When a Ga atom (bonded to 5 O; 3.76 Å from the defect) at an O vacancy holding two H (charge 0; as two H on metals; the missing O was bonded to 2 In and 1 Ga; nearest metals Ga at 1.9 Å, In at 2.0 Å, In at 2.5 Å, Zn at 3.1 Å and Ga at 3.4 Å) in InGaZnO4 (amorphous, quench rate = 3 K/ps) is calculated with HSE06 on r²SCAN geometries (remark: such values missed their lab check; a learned potential made the glass), the quadrupole coupling C_Q of ⁷¹Ga is 19.9 MHz.